Simulation summary

amorphous indium zinc oxide with an atomic In:Zn ratio of 1:1, O atom (neighbours Zn at 1.91 Å (which has 4 O), Zn at 1.91 Å (4 O), In at 2.11 Å (5 O); 3.05 Å from the defect) at interstitial H (charge -1; as H on metal; nearest metals Zn at 1.6 Å, Zn at 1.7 Å, In at 3.3 Å, Zn at 3.5 Å and In at 3.6 Å); DFT (r2SCAN) (remark: such values missed their lab check; a learned potential made the glass; usually not the lowest form at this charge); ¹⁷O quadrupole coupling constant (C_Q): 4.57 MHz; EFG tensor asymmetry: 0.48
HfO2(001) (monoclinic, clean surface), C atom (bonded to 2 H, C and Zn, and to Hf of the surface) of intact adsorbed ZnEt2, adsorbate coverage of 0.95 per nm²; PBEsol ΔSCF on r2SCAN+rVV10 geometries (remark: not checked against measurements; the surface is metastable, as it has a lower form); core-level C 1s binding-energy shift relative to C bonded to 2 H, C and Zn in gaseous ZnEt2: -0.13 eV
OH adsorbed on Cu(100), with half a layer of Cl in fourfold hollows (c(2×2)), coverage 0.99 per nm², intact; vdW-DF2; shortest adsorbate–surface O–Cu distance: 2.14 Å
transition state of the gas-phase ligand exchange Ni(CH2CHCH2)Cp + SiCl4 → NiCpCl + SiCl3CH2CHCH2, on the S = 0 spin surface; ωB97X-D3(BJ); d(Ni–C) of the breaking bond: 2.11 Å; Mayer bond order (MBO) of the Ni–C bond being broken: 0.46; d(Si–Cl) of the breaking bond: 3.07 Å; Mayer bond order (MBO) of the Si–Cl bond being broken: 0.08; distance between the Ni and Cl atoms of the bond being made: 2.16 Å; Mayer's bond order for the nascent nickel-chlorine bond: 0.89
diffusion of the Al vacancy along the coincidence interface of IrAl(110) with O-terminated α-quartz SiO2(0001), matched at 10:6 surface cells, rotated by 0°, SiO2 strained by 1.4% and -0.6%; DFT (r2SCAN) (remark: this method missed its lab check; an idealized interface); segregation energy relative to the same defect in bulk IrAl (negative = favourable): 1.68 eV
hydroxylated α-Al2O3(0001) (15.3 bridging OH/nm²), band of the O-H stretch of weakly hydrogen-bonded OH bonded to two Al and Hf (2 modes per cell) at the reacting site before the step O-H* + (O)2HfCl2* → (O)3HfCl* + HCl (earlier: HfCl4 binds at O-H and loses Cl as HCl, then the grafted group loses Cl as HCl to another O-H), 1.4 nm² supercell; rev-vdW-DF2 (remark: not checked against measurements); IIR per cell (E ⊥ surface): 42 km/mol
diamond cubic Si (Fd-3m), Au on Si's site next to interstitial Mn, net spin 3 μB at charge +1 and 4 μB at charge 0; DD-r2SCAN (remark: may be a broken-symmetry spin state; from an extrapolated curve; such barriers missed their lab check, and real ones can be far lower); classical thermal barrier for electron capture from the 1D configuration-coordinate model, starting charge state +1: 0.96 eV; hole capture barrier Eb (classical, CCD, initial charge state q = 0): 0.38 eV
alpha-quartz GeO2 (P3121), S on O's site, charge +1, spin 1/2, about C1 symmetry, nucleus: O with 2 Ge at 1.73 to 1.75 Å, 3.02 Å from the atom with the most spin; hybrid DFT (HSE06) (remark: a lower, rearranged state exists); p-projected spin magnetization within the atom's PAW sphere: 0.025 electrons